The initial uptake of tetrakis(dimethylamido)molybdenum after the inhibitor acetic acid (100 Pa; a layer with a one-molecule gap in each cell wherever it stays) on adsorbate-free W(110) against non-crystalline Si3N4 with 4.3 NH2 and 4.3 NH per square nanometre (precursor pressure at the surface 10 Pa) was studied in transition-state theory on rev-vdW-DF2//r²SCAN+rVV10 (no better than guessing on published processes) (remark: this method missed its lab check on sticking probabilities; first steps on ideal surfaces, not a film's selectivity; one patch of a glass that a learned potential made; the reference surface relaxed to a lower form; the slab has a lower form; this approach missed its lab check on selectivity; uptake on Si3N4 may be too low; uptake on W(110) is rough), where its log10 of the uptake rate on W(110) over that on Si3N4 (150 °C) equals -11.1, its log10 of the uptake rate on W(110) over that on Si3N4 (250 °C) equals -9.2 and its log10 of the uptake rate on W(110) over that on Si3N4 (350 °C) equals -7.9.